First-principles data

compound	case	functional	remark	E_ads (negative for stable adsorption) [eV]
SiHCl3 on OH/H-terminated Si(100)-(2×1), one of each per dimer, with the OH groups all on one side of the dimer row	undissociated, 0.85 molecules/nm²	ωB97M-V//r²SCAN+rVV10	not checked against measurements; at best metastable, as a reacted form is lower in r2SCAN+rVV10	-0.49
SnCl4-adsorbed hydroxylated α-Al2O3 (0001) surface, 15.3 bridging OH groups/nm²	undissociated, 0.73 molecules/nm²	RPBE-D3//r²SCAN+rVV10	not checked against measurements; a bond of the surface opens	-0.94
SiH3Me adsorbed on α-cristobalite SiO2(101) with 4.9 single silanols per nm²	undissociated, 0.61 molecules/nm²	r²SCAN+rVV10	this method missed its lab check	-0.32
trisilylamine adsorbed on hydroxylated monoclinic HfO2(-111), with 2.3 terminal OH and 2.3 bridging OH per nm²	undissociated, 0.76 molecules/nm²	r²SCAN+rVV10	not checked against measurements	-1.36